Simulation summary

β-Si3N4(0001) with 6.0 NH2 and 6.0 NH per nm², N atom (in NH; bonded to H, and to N of the surface; accepting an H bond from N) of reacted atomic N (turned into NH (with H from the slab, on N)), coverage 0.67 per nm² by r2SCAN ΔSCF on r2SCAN+rVV10 geometries (remark: not checked against measurements; other products may be lower; about the mean of a spin-split line) → initial-state part of the N 1s shift (relative to N bonded to 3 H in gaseous NH3) 0.09 eV